First-principles data

crystal; symmetry; method; remark; formation energy referenced to the P3m1 phases of Ti3Re8Al and Zr3Re8Al [meV atom⁻¹]
Zr2TiRe8Al; P3m1, No. 156; OFR2; doubtful: it includes the strain energy of another functional's geometry; -0.687